Simulation summary

At the r²SCAN level, the ZrGe2/InAlAs2(001) interface shows a specific interfacial energy of -0.21 J/m2. At the r²SCAN level, the ReB2/ZnO(000-1) interface shows a specific interfacial energy of 2.76 J/m2. According to r²SCAN, the Hf2Si/Si(001) interface, with As segregated at the interface has a specific interfacial energy of 1.04 J/m2. According to r²SCAN, the Ti3Pd5/H-terminated diamond(001) interface has a specific interfacial energy of 1.53 J/m2. According to r²SCAN, Sr5Si3 on Si(110), with segregated Al has a specific interfacial energy of 0.33 J/m2. At the r²SCAN level, the V3Pt/AlN(10-10) interface shows a specific interfacial energy of 1.82 J/m2. According to r²SCAN, the Pd3Sn/ZnO(10-10) interface has a specific interfacial energy of 1.42 J/m2. At the r²SCAN level, the VPd2/ZnO(0001) interface shows a specific interfacial energy of 0.65 J/m2.